Computed values

r2SCAN predicts that LaTi2Al20 (Fd-3m) has a nearest neighbours (Ti–Al) of 2.60 Å, a nearest neighbours (Al–Al) of 2.73 Å and a nearest neighbours (La–Al) of 3.17 Å.
r2SCAN predicts that CuBaNa2F8 (P-1) has a nearest neighbours (Cu–F) of 1.87 Å, a nearest neighbours (F–F) of 1.97 Å, a nearest neighbours (Na–F) of 2.26 Å and a nearest neighbours (Ba–F) of 2.73 Å.
r²SCAN+rVV10 gives AgY4Te3 (Cmmm) a nearest neighbours (Ag–Y) of 2.94 Å and a nearest neighbours (Y–Te) of 3.05 Å.
r2SCAN gives CuZn2WO6 (P21/c) a nearest neighbours (Cu–O) of 1.84 Å, a nearest neighbours (W–O) of 1.88 Å and a nearest neighbours (Zn–O) of 1.99 Å.
r2SCAN gives PaCe4S10 (I4/m) a nearest neighbours (Pa–S) of 2.78 Å and a nearest neighbours (Ce–S) of 2.83 Å.
r2SCAN predicts that ScMg2In (Cmcm) has a nearest neighbours (Mg–Mg) of 3.03 Å and a nearest neighbours (Sc–In) of 3.05 Å.
r²SCAN+rVV10 gives SnPbK2Sb2 (P3m1) a nearest neighbours (Sn–Sb) of 3.06 Å, a nearest neighbours (Pb–Sb) of 3.19 Å, a nearest neighbours (K–Sn) of 3.57 Å and a nearest neighbours (K–K) of 3.58 Å.
r2SCAN gives AlMg2Ge (P21/m) a nearest neighbours (Al–Ge) of 2.67 Å and a nearest neighbours (Mg–Ge) of 2.76 Å.
r2SCAN gives WMgB4 (P6/mmm) a nearest neighbours (B–B) of 1.73 Å, a nearest neighbours (W–B) of 2.42 Å and a nearest neighbours (Mg–B) of 2.49 Å.
r²SCAN+rVV10 predicts that C11H15CuN3O5 (P-1) has a nearest neighbours (N–Cu) of 1.90 Å.
r2SCAN gives BeCaCl4 (I41/amd) a nearest neighbours (Be–Cl) of 2.02 Å and a nearest neighbours (Ca–Cl) of 2.85 Å.
r2SCAN predicts that Pd9FeMg2 (P4/mmm) has a nearest neighbours (Fe–Pd) of 2.70 Å, a nearest neighbours (Pd–Pd) of 2.70 Å and a nearest neighbours (Mg–Pd) of 2.77 Å.
r²SCAN+rVV10 gives HgRbCs2Cl5 (Cmc21) a nearest neighbours (Hg–Cl) of 2.56 Å, a nearest neighbours (Rb–Cl) of 3.21 Å and a nearest neighbours (Cs–Cl) of 3.32 Å.
r²SCAN+rVV10 gives SnLiN (C2/m) a nearest neighbours (Li–N) of 2.06 Å and a nearest neighbours (Sn–N) of 2.18 Å.
r2SCAN gives CuPt2SrSi2 (P-3m1) a nearest neighbours (Pt–Si) of 2.40 Å, a nearest neighbours (Pt–Cu) of 2.72 Å and a nearest neighbours (Sr–Si) of 3.36 Å.
r2SCAN gives Pt6TiY (P4/mmm) a nearest neighbours (Pt–Pt) of 2.74 Å, a nearest neighbours (Ti–Pt) of 2.74 Å and a nearest neighbours (Y–Pt) of 2.84 Å.
r2SCAN gives ThAu2In (Fm-3m) a nearest neighbours (Au–In) of 3.09 Å and a nearest neighbours (Th–Au) of 3.09 Å.
r²SCAN+rVV10 predicts that C16H16N2O2 (P-1) has a nearest neighbours (C–H) of 1.08 Å, a nearest neighbours (C–N) of 1.29 Å, a nearest neighbours (C–O) of 1.35 Å and a nearest neighbours (C–C) of 1.38 Å.
r²SCAN+rVV10 predicts that C12H13IN2O4 (P21) has a nearest neighbours (C–I) of 2.10 Å.
r²SCAN+U+rVV10 predicts that CuMn3O8 (R-3m) has a nearest neighbours (Mn–O) of 1.90 Å and a nearest neighbours (Cu–O) of 1.93 Å.
r²SCAN+rVV10 predicts that TmPr2Cs3S6 (C2/m) has a nearest neighbours (Tm–S) of 2.74 Å, a nearest neighbours (Pr–S) of 2.88 Å and a nearest neighbours (Cs–S) of 3.45 Å.
r²SCAN+U predicts that Pd2CuF6 (P42/mnm) has a nearest neighbours (Cu–F) of 1.92 Å and a nearest neighbours (Pd–F) of 2.12 Å.
r2SCAN gives Nd5Ge3C (P63/mcm) a nearest neighbours (Nd–C) of 2.59 Å and a nearest neighbours (Nd–Ge) of 3.15 Å.
r2SCAN gives LaMgIrZn2 (Imm2) a nearest neighbours (Ir–Zn) of 2.53 Å, a nearest neighbours (Zn–Zn) of 2.69 Å, a nearest neighbours (Mg–Zn) of 2.71 Å and a nearest neighbours (La–Ir) of 3.02 Å.